Calculated properties

SbCl5 [P21/c], at 4 GPa; HSE06+D3(BJ); calculated minimum direct energy gap 2.921 eV; directional harmonic mean hole mass ⟨1/m_h*⟩⁻¹ 2.176 mₑ
PbInIO6 [P312, trigonal]; HSE06; calculated minimum direct energy gap 3.627 eV; directional harmonic mean hole mass ⟨1/m_h*⟩⁻¹ 0.635 mₑ
lanthanum arsenate [I4_1/amd, tetragonal]; SCAN; calculated minimum direct energy gap 4.733 eV
KMgSbBr2Cl4 [C2]; r2SCAN+rVV10; calculated minimum direct energy gap 3.510 eV
C20H10N2 [P-1, triclinic], at 4 GPa; RS-DDH; calculated minimum direct energy gap 1.707 eV
SnCdPb2Te4 [R3m, rhombohedral]; HLE17; calculated minimum direct energy gap 1.159 eV
Sn3GeSe4 [R3m, rhombohedral]; LDA (remark: doubtful: the gap is so narrow that the bands may be crossed or inverted); calculated minimum direct energy gap 0.117 eV
Pd2Si5GeP4 [P1, triclinic], -1.5% uniaxial strain along [010]; SCAN; calculated minimum direct energy gap 1.041 eV